Computed values

Q: What does HLE17 give for LuFe2CoC [P4/mmm]?
A: The density of states within about 0.2 eV of the Fermi level is 1.124 states/eV per atom, the spin polarisation near the Fermi level is -61.94 % and the largest spin moment on one atom is 2.498 μB.